## Cu1 Ga1 Se4 Si1 (space group I-4, No. 82)
DFT-r2SCAN results
rms displacement at 298 K (Se, c): 0.103 Å
rms displacement at 298 K (Se, perpendicular to c): 0.098 Å

## gahnite (ZnAl2O4)
DFT-r2SCAN results
mean on site force constant (Zn): 204 N/m
mean on site force constant (Al): 335 N/m
mean on site force constant (O): 282 N/m

## Al12 Co1 Fe1 (space group Amm2, No. 38)
DFT-r2SCAN results
phonon energy below which half of the resistivity at 77 K lies: 13 meV

## N2 S3 Y4 (space group C2/m, No. 12)
DFT-HSE06 results
electronic permittivity: 5.53
refractive index: 2.35
birefringence: 0.070
reflectance below the gap: 0.163
electronic polarisability: 27.5 Å³ per formula unit

## K1 Nd1 S2 (space group R-3m, No. 166)
r2SCAN and r2SCAN+rVV10 results
static permittivity: 12

## As2 Ca1 Ga2 (space group P6_3/mmc, No. 194)
DFT-r2SCAN results
static permittivity: 18

## NbFe6Ge6 (space group P6/mmm)
DFT-r2SCAN results
highest mode slope: 5.0 cm-1/GPa
highest mode Gruneisen parameter: 2.18
least Gruneisen parameter of modes from 50 cm-1: 0.89
bulk modulus: 148 GPa

## La2 O6 Ti1 V1 (space group P2_1/c, No. 14)
r2SCAN+U results
mean phonon frequency (La): 124 cm-1
mean phonon frequency (Ti): 319 cm-1
mean phonon frequency (V): 279 cm-1
mean phonon frequency (O): 389 cm-1